compound; case; method; remark; log10 of the uptake rate on Mo(110) over that on SiO2 (250 °C)
bare Mo(110) versus amorphous SiO2 with 4.1 OH per nm²; "initial uptake of MoCl5 after the inhibitor pyrrole (100 Pa; a full layer wherever it stays), precursor at 10 Pa"; transition-state theory on optB88-vdW//r2SCAN+rVV10 (no better than guessing on published processes); "r2SCAN+rVV10 missed its lab check on sticking probabilities; first steps on ideal surfaces, not a film's selectivity; one patch of a glass that a learned potential made; the slab has a lower form; this approach missed its lab check on selectivity; uptake on Mo(110) is rough; uptake on SiO2 is rough"; 0.0